Simulation summary

[HSE] BiNpO4 (P4/mmm): calculated band-gap energy = 0.87 eV
[r²SCAN] Nb₂V₃W (No. 166): perceptual lightness L* = 83, CIELAB a* = -1, colour coordinate b* = 1, C* value in CIELAB color space = 1
[r²SCAN] Y6P5Te (C2/m): 11 component of the elastic stiffness tensor in Voigt notation = 161 GPa, 12 component of the elastic stiffness tensor in Voigt notation = 41.7 GPa, 13 component of the elastic stiffness tensor in Voigt notation = 54.4 GPa, 22 component of the elastic stiffness tensor in Voigt notation = 163 GPa, 23 component of the elastic stiffness tensor in Voigt notation = 54.4 GPa, 33 component of the elastic stiffness tensor in Voigt notation = 150 GPa
[HSE] RbAtCl₄ (No. 140): calculated Eg (direct) = 3.39 eV, calculated band gap with SOC = 3.39 eV, calculated direct band gap with SOC = 3.51 eV
[r²SCAN] YScMgAg (No. 99): mean atoms-in-molecules (AIM) charge on Y = 1.32 e, mean atoms-in-molecules (AIM) charge on Sc = 1.26 e, mean atoms-in-molecules (AIM) charge on Mg = -0.51 e, mean atoms-in-molecules (AIM) charge on Ag = -2.07 e
[r²SCAN] Sc₄Ni₂InGe₄ (No. 12): density of states at the Fermi level = 0.28 per eV per atom
[r2SCAN+rVV10] RbNaSrCl₄ (No. 11): mean atoms-in-molecules (AIM) charge on Rb = 0.87 e, mean atoms-in-molecules (AIM) charge on Na = 0.87 e, mean atoms-in-molecules (AIM) charge on Sr = 1.63 e, mean atoms-in-molecules (AIM) charge on Cl = -0.84 e
[r2SCAN+rVV10] UO2(C2O4)·3H2O (P21/c): C 2p electron count per atom (filled states) = 1.8, centre of gravity of the occupied C 2p states with respect to the top of the valence band = -6.28 eV, O 2p electron count per atom (filled states) = 4.7, centre of gravity of the occupied O 2p states with respect to the top of the valence band = -3.09 eV
[r2SCAN+rVV10] Fr3As2Br9 (P-3m1): effective mass of conduction electrons within the a–b plane = 0.37 mₑ, effective mass of electrons along the crystallographic c axis = 0.47 mₑ
[r2SCAN+rVV10] As₂Se₂S (No. 166): bulk modulus K = 41 GPa
[r²SCAN] Ca₂MnPt₄Si₃ (No. 115): magnitude of the Mn quadrupole coupling constant = 23.0 MHz, Mn NQR frequency ν_NQR (highest line) = 6.90 MHz
[r²SCAN] BaSr₅Ag₆ (No. 65): 400–700 nm absorption cross section per volume of a sphere in water in the small-particle limit = 27 μm²/μm³, 700–1350 nm absorption cross section per volume of a sphere in water in the small-particle limit = 17 μm²/μm³
[r2SCAN+rVV10] NiBSe₃ (No. 12): Bader volume averaged over Ni sites = 10.2 Å³, Bader volume averaged over B sites = 6.6 Å³, Bader volume averaged over Se sites = 24.4 Å³
[r2SCAN+U] K₂NaPuCl₆ (No. 14): V/N = 29.2 A^3/atom
[r²SCAN] SrCo₄Al₈ (No. 139): product of resistivity and electron mean free path along the least favourable axis = 18.6 ×10⁻¹⁶ Ω m², current spin polarization = 41 %
[r²SCAN] Rh₄SiSb₃ (No. 6): Fermi-level density of states g(EF) in the presence of SOC = 0.34 per eV per atom
[r²SCAN] La₃In₃Al₂ (No. 63): La-5d N(EF) per eV per La atom = 0.52, La-4f N(EF) per eV per La atom = 0.044, In-5s N(EF) per eV per In atom = 0.022, In-5p N(EF) per eV per In atom = 0.16, Al-3p N(EF) per eV per Al atom = 0.12
[r²SCAN] LaNiCuAl₅ (No. 44): bulk modulus K = 100 GPa
[HSE] Al₂MoO₆ (No. 136): calculated band-gap energy = 2.21 eV
[r2SCAN+rVV10 shifted to the HSE06 gap] lithium chloride monoammoniate (No. 36): long-wavelength refractive index = 1.55, high-frequency dielectric constant = 2.41, RI at 589 nm = 1.57, birefringence Δn at long wavelengths = 0.018, birefringence value (Δn) at λ = 589 nm = 0.019, Abbe number (νd) = 56
[r2SCAN+rVV10] C₁₀H₁₄N₂O₄Se (No. 4): C 2p electron count per atom (filled states) = 2.5, centre of gravity of the occupied C 2p states with respect to the top of the valence band = -5.46 eV, H 1s electron count per atom (filled states) = 0.6, centre of gravity of the occupied H 1s states with respect to the top of the valence band = -5.71 eV, O 2p electron count per atom (filled states) = 4.7, centre of gravity of the occupied O 2p states with respect to the top of the valence band = -3.80 eV
[r²SCAN] La3BS6 (Cmc21): energy separation between the two highest valence bands = 0.10 eV
[r²SCAN] CuGa₂Se₄ (No. 121): Vzz at the Cu nucleus = 0.72 ×10²¹ V/m², η of the EFG at Cu = 0.00, magnitude of the Cu quadrupole coupling constant = 3.82 MHz, Cu NQR frequency ν_NQR (highest line) = 1.91 MHz, Vzz at the Ga nucleus = -0.72 ×10²¹ V/m², η of the EFG at Ga = 0.00
[r2SCAN+rVV10] Nb₂TeS₃ (No. 6): heat of formation = -1.04 eV per atom
[r2SCAN+U] NaPbVF₆ (No. 163): Vzz at the V nucleus = 8.72 ×10²¹ V/m², η of the EFG at V = 0.00, magnitude of the V quadrupole coupling constant = 11.0 MHz, V NQR frequency ν_NQR (highest line) = 2.35 MHz, Vzz at the F nucleus = 6.48 ×10²¹ V/m², η of the EFG at F = 0.29
[r2SCAN+rVV10] BaMgBr₄ (No. 88): V/N = 33.2 A^3/atom
[r²SCAN] Fe₂IrPt₈ (No. 12): heat of formation = -0.15 eV per atom
[r2SCAN shifted to the HSE06 gap] CsCrP₂S₇ (No. 5): long-wavelength refractive index = 2.19, high-frequency dielectric constant = 4.78, RI at 589 nm = 2.29, birefringence Δn at long wavelengths = 0.189, birefringence value (Δn) at λ = 589 nm = 0.242, Abbe number (νd) = 14
[r²SCAN] MgPt₅Ag₂ (No. 139): R at λ = 450 nm = 62 %, R at λ = 550 nm = 65 %, R at λ = 633 nm = 68 %, R at λ = 650 nm = 68 %
[r²SCAN] TiCuSb (I4/mmm): magnitude of the Cu quadrupole coupling constant = 14.5 MHz, Cu NQR frequency ν_NQR (highest line) = 7.43 MHz, Vzz at the Sb nucleus = 6.03 ×10²¹ V/m², η of the EFG at Sb = 0.00, magnitude of the Sb quadrupole coupling constant = 79.2 MHz, Sb NQR frequency ν_NQR (highest line) = 23.8 MHz
[r²SCAN] CaYIrO₆ (No. 163): shear modulus = 46.0 GPa, elastic modulus (E) = 119 GPa, transverse contraction ratio = 0.29, ρ_calc = 5.62 g/cc, bulk modulus (K) = 79.5 GPa, elastic anisotropy (universal index) = 1.0
[r²SCAN] YSc₂ (No. 12): 11 component of the elastic stiffness tensor in Voigt notation = 85.3 GPa, 12 component of the elastic stiffness tensor in Voigt notation = 26.8 GPa, 13 component of the elastic stiffness tensor in Voigt notation = 27.6 GPa, 22 component of the elastic stiffness tensor in Voigt notation = 93.0 GPa, 23 component of the elastic stiffness tensor in Voigt notation = 32.7 GPa, 33 component of the elastic stiffness tensor in Voigt notation = 91.0 GPa